{"compound": "F_O in amorphous In-Ga-Zn-O (In:Ga:Zn = 4:2:3)", "system": "O site originally coordinated by Zn (1.94 Å) and three In (2.12, 2.24 and 2.28 Å)", "method": "DD-PBE0", "remark": "a learned potential made the glass; not checked against measurements; one site in one model", "(−/+) CTL below the CBM [eV]": -0.10}
{"compound": "F_O in amorphous In-Ga oxide (In:Ga = 1:5)", "system": "O site originally coordinated by two Ga at 1.87 and 1.94 Å and one In at 2.16 Å", "method": "HISS", "remark": "a learned potential made the glass; not checked against measurements; one site in one model", "(−/+) CTL below the CBM [eV]": 0.46}
{"compound": "N_O defect in amorphous InGaZnO4 with a low mass density of 5.53 g cm⁻³", "system": "O site originally coordinated by Ga (1.88 Å) and three Zn (1.96, 2.03 and 2.12 Å)", "method": "DFT-r2SCAN", "remark": "a learned potential made the glass; not checked against measurements, and a related check on crystals missed; a single hole may be bound too weakly; one site in one model; includes a lasting rearrangement of the glass", "(0/+) CTL below the CBM [eV]": 0.30, "(−/0) CTL below the CBM [eV]": 0.75, "(0/+) CTL above the VBM [eV]": 0.92, "(−/0) CTL above the VBM [eV]": 0.47}
{"compound": "O vacancy with one H inside, in amorphous InGaO (cation ratio In:Ga = 3:1)", "system": "mean of the values at the individual sites", "method": "HSE06 (relaxed in HSE06)", "remark": "a learned potential made the glass; not checked against measurements; the RPA puts such levels lower in energy; leaves out sites that trap nothing, so probably too deep for the whole film; some of its traps are shallow in r2SCAN, and may ionise in a larger cell", "(−/+) CTL below the CBM [eV]": -0.91, "energy of the conduction band minimum relative to the (+1/-1) transition level, after any downhill hop at each charge [eV]": -1.16}
{"compound": "oxygen interstitial (O_i) in a-In-Ga-Zn-O with In:Ga:Zn = 4:1:1", "system": "at a site where it rests at charge 0 as a peroxide ion, with O bonded to In at 2.12 Å, Ga at 2.18 Å, and O bonded to Zn at 1.97 Å, In at 2.12 Å", "method": "HISS", "remark": "a learned potential made the glass; not checked against measurements, and a related check on crystals missed; one site in one model; includes a lasting rearrangement of the glass", "(2−/0) CTL below the CBM [eV]": 1.58, "(2−/0) CTL above the VBM [eV]": 1.53}
{"compound": "N on O's site in amorphous In-Ga-Zn oxide (In:Ga:Zn = 3:1:1)", "system": "at an O site originally bonded to Ga at 1.86 Å, Zn at 2.06 Å, In at 2.34 Å, In at 2.48 Å", "method": "DFT-HSE06", "remark": "a learned potential made the glass; not checked against measurements, and a related check on crystals missed; a single hole may be bound too weakly; one site in one model", "(0/+) CTL below the CBM [eV]": 0.04, "(−/0) CTL below the CBM [eV]": 0.56, "(0/+) CTL above the VBM [eV]": 2.25, "(−/0) CTL above the VBM [eV]": 1.73}
{"compound": "F_O in amorphous In-Ga-Zn-O (In:Ga:Zn = 1:4:1)", "system": "oxygen position formerly bound to gallium (1.91 Å), zinc (1.92 Å) and indium (2.44 Å)", "method": "HSE06 (relaxed in HSE06)", "remark": "a learned potential made the glass; not checked against measurements; one site in one model", "(−/+) CTL below the CBM [eV]": -0.40}
{"compound": "interstitial O in amorphous In-Ga-Zn oxide (In:Ga:Zn = 1:1:2)", "system": "at a site where it rests at charge 0 as a peroxide ion, with O bonded to Ga at 1.89 Å, Ga at 1.97 Å, and O bonded to Zn at 2.10 Å, In at 2.14 Å", "method": "DD-PBE0", "remark": "a learned potential made the glass; not checked against measurements, and a related check on crystals missed; a single hole may be bound too weakly; one site in one model", "(−/0) CTL below the CBM [eV]": 1.18, "(−/0) CTL above the VBM [eV]": 2.39}
{"compound": "substitutional Cr on the B site (Cr_B) in freestanding monolayer h-BN", "method": "DFT-HSE06", "remark": "the conduction band edge is a weakly bound state; such values missed their lab check", "(0/+) CTL below the CBM [eV]": 5.88, "(−/0) CTL below the CBM [eV]": 0.83}
{"compound": "oxygen interstitial (O_i) in a-In-Ga-Zn-O with In:Ga:Zn = 1:3:2", "system": "site where the defect of charge 0 relaxes into a peroxide species, one O with Ga and Zn neighbors at 1.87 and 2.07 Å, its partner with In neighbors at 2.19 and 2.25 Å", "method": "HISS", "remark": "a learned potential made the glass; not checked against measurements, and a related check on crystals missed; a single hole may be bound too weakly; one site in one model", "(−/0) CTL below the CBM [eV]": 0.81, "(2−/−) CTL below the CBM [eV]": 2.31, "(−/0) CTL above the VBM [eV]": 2.87, "(2−/−) CTL above the VBM [eV]": 1.37}
{"compound": "interstitial O in non-crystalline In-Ga oxide of metal ratio In:Ga = 1:2", "system": "at a site where it rests at charge 0 as a peroxide ion, with O bonded to Ga at 1.82 Å, and O bonded to Ga at 1.81 Å, Ga at 2.22 Å", "method": "DFT-r2SCAN", "remark": "a learned potential made the glass; not checked against measurements, and a related check on crystals missed; a single hole may be bound too weakly; one site in one model; includes a lasting rearrangement of the glass; a lower form of another sort isn't counted", "(−/0) CTL below the CBM [eV]": 0.80, "(−/0) CTL above the VBM [eV]": 0.97}
{"compound": "Cl on O's site in amorphous In-Ga-Zn oxide (In:Ga:Zn = 3:2:1)", "system": "at an O site originally bonded to Ga at 1.88 Å, Ga at 1.89 Å, In at 2.25 Å, In at 2.29 Å", "method": "DFT-HSE06", "remark": "a learned potential made the glass; not checked against measurements; one site in one model", "(−/+) CTL below the CBM [eV]": -0.25}